Simulation summary

a coherent rutile TiO<sub>2</sub>/GeO<sub>2</sub> multilayer with periodic (101) stacking (2 cation layers alternating with 2, unstressed P21/c phase, parent rutile axes, single-domain state at 0 K, strain held fixed) was studied in DFT-PBEsol (remark: the same calculation in r2SCAN+rVV10 missed its lab check; undoped rutile TiO2 comes out much too soft), where its min. principal dielectric constant (static) equals 24.6, its middle eigenvalue of ε<sub>static</sub> equals 29.6 and its static dielectric constant κ along the highest-permittivity principal axis equals 39.2.

perovskite-phase SrZrO<sub>3</sub> with Sr and O vacancies (1 and 1, respectively, per 8 formula units) (lowest-energy configuration found, zero stress, space group Pm, pseudocubic axes a ≤ b ≤ c, single-domain response at 0 K and constant strain) was studied in DFT-PBEsol (remark: the same calculation in r2SCAN+rVV10 missed its lab check; the cell is polar, so this may be a frozen ferroelectric's response), where its min. principal dielectric constant (static) equals 26.6, its middle eigenvalue of ε<sub>static</sub> equals 33.4 and its static dielectric constant κ along the highest-permittivity principal axis equals 33.6.

Within DFT-PBEsol, the RP-type layered perovskite Sr<sub>4</sub>Zr<sub>3</sub>O<sub>10</sub> (monodomain epitaxial (001) film, misfit strain +2%, P21/c symmetry, a ≤ b in the ideal RP setting, at 0 K and constant strain) (remark: not checked against measurements; the Ruddlesden-Popper cell can't hold tilts that may lower it) is found to have a min. principal dielectric constant (static) of 20.5, a middle eigenvalue of ε<sub>static</sub> of 39.3 and a static dielectric constant κ along the highest-permittivity principal axis of 64.1.

Within DFT-PBEsol, the perovskite polymorph of KTaO<sub>3</sub> ((111) film at 0% biaxial strain, space group Pm-3m, pseudocubic axes a ≤ b ≤ c, single domain at 0 K and fixed strain) (remark: the same calculation in r2SCAN+rVV10 missed its lab check; the soft mode is very sensitive to the pseudopotentials) is found to have a min. principal dielectric constant (static) of 311, a middle eigenvalue of ε<sub>static</sub> of 322 and a static dielectric constant κ along the highest-permittivity principal axis of 322.

Within DFT-PBEsol, rutile TiO2 with 1 In for Ti and 1 interstitial H in 16 formula units (lowest arrangement found, stress-free, space group P1, the ideal rutile cell's axes a ≤ b, single domain at 0 K and fixed strain) (remark: the same calculation in r2SCAN+rVV10 missed its lab check; the rutile cell can't hold a distortion that may lower it; the cell is polar, so this may be a frozen ferroelectric's response; undoped rutile TiO2 comes out much too soft) is found to have a min. principal dielectric constant (static) of 149, a middle eigenvalue of ε<sub>static</sub> of 189 and a static dielectric constant κ along the highest-permittivity principal axis of 380.

perovskite SrZrO3 with 1 Ta for Zr and 1 N for O in 8 formula units (lowest arrangement found, stress-free, space group P1, pseudocubic axes a ≤ b ≤ c, single domain at 0 K and fixed strain) was studied in DFT (LDA) (remark: the same calculation in r2SCAN+rVV10 missed its lab check; the cell is polar, so this may be a frozen ferroelectric's response), where its min. principal dielectric constant (static) equals 33.0, its middle eigenvalue of ε<sub>static</sub> equals 35.7 and its static dielectric constant κ along the highest-permittivity principal axis equals 40.0.

Within DFT-PBEsol, a perovskite (CaTiO<sub>3</sub>)_8 cell with Mg occupying 1 and W occupying 1 of the Ti positions (most stable configuration found, fully relaxed, P1 symmetry, pseudocubic a ≤ b ≤ c, clamped single-domain values at 0 K) (remark: the same calculation in r2SCAN+rVV10 missed its lab check; a very soft mode makes the permittivity uncertain along one axis; functionals disagree over twofold along one direction; the cell is polar, so this may be a frozen ferroelectric's response; r2SCAN+rVV10 overestimates undoped CaTiO3's permittivity) is found to have a min. principal dielectric constant (static) of 109, a middle eigenvalue of ε<sub>static</sub> of 156 and a static dielectric constant κ along the highest-permittivity principal axis of 384.

perovskite BaTiO<sub>3</sub>:La,N (1 La_Ba + 1 N_O per 8 f.u.) (T = 0 K, single domain, strain fixed at the zero-stress geometry, most favorable configuration found, SG Cm, pseudocubic a ≤ b ≤ c) was studied in DFT (LDA) (remark: the same calculation in r2SCAN+rVV10 missed its lab check; the cell is polar, so this may be a frozen ferroelectric's response), where its min. principal dielectric constant (static) equals 73.6, its middle eigenvalue of ε<sub>static</sub> equals 138 and its static dielectric constant κ along the highest-permittivity principal axis equals 196.